When RuO4 on O-precovered W(110) (half monolayer, threefold hollows, 2×1 periodicity) (adsorbed as the whole molecule, 0.88 per square nanometre) is calculated with rev-vdW-DF2 (remark: at best metastable, as a reacted form is lower in r2SCAN+rVV10), the shortest bond from adsorbate O to surface W is 1.90 Å.